First-principles data

A (001) film of Ba4InO (about 9 Å thick (on the ordered crystal's own axes), with Ca for the outermost Ba) was studied in HSEsol, where its workfunction equals 2.61 eV.
Within optB86b-vdW, a (110) slab of MgYPt2 (about 7 Å thick, with indium in place of the outermost magnesium) is found to have a workfunction of 4.07 eV.
Within DFT (PBEsol), the (10-10) surface of MgTiN2 (space group R-3m, No. 166) (slab thickness = 5.2 Å) is found to have a workfunction of 3.83 eV.
Within DFT (PBEsol), the (110) surface of Zr5NO2 (space group C2/c, No. 15) (slab thickness = 9.8 Å) is found to have a workfunction of 3.16 eV.
Within optB86b-vdW, the (110) surface of WFe2Al (space group P4/mmm, No. 123) (slab thickness = 12.1 Å) is found to have a workfunction of 4.88 eV.
The (10-10) surface of Hf2ZrC2N (space group P-3m1) (8.4 Å film) was studied in TASK, where its workfunction equals 4.26 eV.
The (110) surface of Co3Cu2Al8 (space group Cmmm) (13.1 Å film) was studied in HSE06 hybrid DFT, where its workfunction equals 4.21 eV.
Within DFT (PBEsol), the (110) surface of BaSrPdAg (space group F-43m, No. 216) (slab thickness = 13.5 Å) is found to have a workfunction of 2.25 eV.
Within r2SCAN+SOC, the (10-10) surface of Mg2RuGa (space group P6_3/mmc, No. 194) (slab thickness = 3.7 Å) is found to have a workfunction of 3.37 eV.
Within HISS, the (100) surface of Hf2Si (space group I4/mcm, No. 140) (slab thickness = 6.5 Å) is found to have a workfunction of 2.74 eV.
Within HSE06 hybrid DFT, the (010) surface of Nb3Mo2Ru (space group Cmmm) (20.2 Å film) is found to have a workfunction of 4.33 eV.
A (10-10) slab of Zr3C2N (t_film ≈ 8 Å, surface ∥ parent {211}_cubic, outermost C → Si) was studied in HSE06 hybrid DFT, where its workfunction equals 4.37 eV.
The (110) surface of MnRh5In4 (space group P4/mmm, No. 123) (slab thickness = 6.7 Å) was studied in HSE03, where its workfunction equals 4.50 eV.
The (10-10) surface of Ta2W9Mo (space group P-3m1) (7.8 Å film) was studied in HSE06 hybrid DFT, where its workfunction equals 4.26 eV.
The (10-10) surface of In2Sn7 (space group P-31m) (9.8 Å film) was studied in HSE06 hybrid DFT, where its workfunction equals 3.92 eV.
The (101) surface of Nb4MoGe3 (space group I4/mcm, No. 140) (slab thickness = 4.5 Å) was studied in HISS, where its workfunction equals 4.47 eV.
Within DFT (PBEsol), the (001) surface of Rb3AuSn4 (space group Pmmn, No. 59) (slab thickness = 13.1 Å) (remark: doubtful) is found to have a workfunction of 3.05 eV.
The (001) surface of Co5Se8 (space group F-43m, No. 216) (slab thickness = 4.8 Å) was studied in DFT (PBEsol), where its workfunction equals 4.93 eV.
The (100) surface of La3Si2C2 (space group I4/mmm) (7.6 Å film) was studied in r2SCAN meta-GGA, where its workfunction equals 3.08 eV.
Within r2SCAN meta-GGA, the (11-20) surface of HfZrN2 (space group P-6m2) (7.9 Å film) is found to have a workfunction of 3.93 eV.
Within DFT (PBEsol), the (110) surface of YbPb (space group P4/mmm) (7.5 Å film) is found to have a workfunction of 3.56 eV.
The (110) surface of Sc5AuAl4 (space group P4/mmm) (7.1 Å film) was studied in HSEsol, where its workfunction equals 4.04 eV.
Within SOGGA, the (010) surface of Ba3Zn4Ge2 (space group C2/m, No. 12) (slab thickness = 8.8 Å) is found to have a workfunction of 2.64 eV.
The (110) surface of Sc2NiGa (space group P4/mmm, No. 123) (slab thickness = 6.8 Å) was studied in r2SCAN+rVV10, where its workfunction equals 3.92 eV.
Within TASK, the (100) surface of SrPdSb (space group I4_1md, No. 109) (slab thickness = 6.7 Å) is found to have a workfunction of 2.87 eV.
The (001) surface of RuNiGeSi (space group P2_1, No. 4) (slab thickness = 4.6 Å) was studied in r2SCAN meta-GGA, where its workfunction equals 4.50 eV.
The (100) surface of BaNiRuGe2 (space group I-4m2, No. 119) (slab thickness = 6.1 Å) was studied in DFT (PBEsol) (remark: doubtful), where its workfunction equals 3.46 eV.
Neutral antisite Sb on the S sublattice (3-fold site) in a sheet of Sb2S3 (30-atom host supercell) was studied in DFT (PBEsol) (remark: doubtful), where its workfunction equals 5.14 eV.
The (110) surface of Pt5Au (space group P4/mmm, No. 123) (slab thickness = 5.9 Å) was studied in r2SCAN meta-GGA, where its workfunction equals 5.66 eV.
Within HSE06 hybrid DFT, the (100) surface of NiAlNO (space group P4/nmm, No. 129) (slab thickness = 7.1 Å) is found to have a workfunction of 4.29 eV.
Within vdW-DF-cx, the (10-10) surface of Mg3Ir2CuIn3 (space group P-62m) (6.6 Å film) is found to have a workfunction of 3.81 eV.
Within r2SCAN+D3(BJ)-ATM, a 2D form of HfVS2Se2 (space group Cm, No. 8) (2 layers thick) (remark: doubtful) is found to have a workfunction of 6.00 eV.